First-principles data

PBEsol on rescaled r²SCAN geometries predicts that a free-standing [010] NW (diameter 0.75 nm) of rhodium silicide (space group Pnma, #62) (10 atoms per repeat, as Rh5Si5) (remark: this method missed its lab check on elements' work functions) has a Φ of 4.37 eV.